crystal	symmetry	lab value	functional	bulk modulus B0 [GPa]
Cu2GdO4	C2/c	-	r²SCAN	171
HgCuBa2O4	P4/mmm	HgCuBa2O4 (Hg-1201, P4/mmm): bulk modulus 69.4 GPa (optimally doped)	r²SCAN	72
AgIn2AlSb2Te2	P-4m2	-	r²SCAN+rVV10	48
ReW2Ti	Immm	-	r²SCAN	277
OsMnDy	Imma	-	r²SCAN	136
HgTeO3	P-1	-	r²SCAN	32
Ga4Se3S	Cm	-	r²SCAN+rVV10	33
Ir4Si5	P21/m	-	r²SCAN+rVV10	225
BiAl2P	P-4m2	-	r²SCAN	63
OsTh2Si2	C2/m	-	r²SCAN+rVV10	111
La3Ir2Ga3	Cmcm	-	r²SCAN	83
SnGa3Ba2	Fmmm	-	r²SCAN	42
InPd5As	P4/mmm	-	r²SCAN	161
ZnNaKP2O7	P21/c	-	r²SCAN	41
La4Ga2O9	P21/c	-	r²SCAN+rVV10	117
NbCu3	Pmmn	-	r²SCAN	180
GaKTe2	I4/mcm	-	r²SCAN+rVV10	23
Fe5Mn3	Cmmm	-	r²SCAN	121
Y5Ge3	P63/mcm	-	r²SCAN	74
Ga2Mo	Cmcm	-	r²SCAN	164
La4Ir6O19	I23	-	GGA-PBEsol	104
Sn2Sr3O7	I4/mmm	-	r²SCAN	140
Cu15Ni	P-6m2	-	r²SCAN	166
Cd3Te2S	Cc	-	r²SCAN+rVV10	48